Relaxed structures from a DFT study of the gas-phase ligand exchange WH2Cp2 + TiCl4 → WHCp2Cl + TiHCl3

They can include metastable forms and fragments. Learned potentials proposed many of the starting structures.

The products' complex (10 C, 4 Cl, 12 H, 1 Ti and 1 W atoms, singlet), relaxed in ωB97X-D3(BJ):
28
pbc="F F F"
W 0 -0.285 -0.222
C -2.169 0.469 0.33
H -2.321 1.357 0.941
C -2.025 -0.848 0.816
H -2.039 -1.123 1.869
C -1.754 -1.734 -0.269
H -1.671 -2.817 -0.213
C -1.757 -0.92 -1.454
H -1.685 -1.289 -2.473
C -1.979 0.449 -1.08
H -2.067 1.304 -1.747
C 1.656 -1.456 -1.232
H 1.798 -2.531 -1.156
C 2.318 -0.456 -0.453
H 2.945 -0.631 0.418
C 1.962 0.825 -0.926
H 2.283 1.764 -0.482
C 1.053 0.666 -2.008
H 0.622 1.469 -2.602
C 0.893 -0.746 -2.221
H 0.348 -1.202 -3.041
H -0.965 0.699 2.583
H 0.14 1.222 0.596
Ti 0.58 1.249 2.701
Cl 2.793 1.498 2.107
Cl -0.26 3.275 2.38
Cl 0.575 0.909 4.858
Cl 0.725 -1.118 1.981
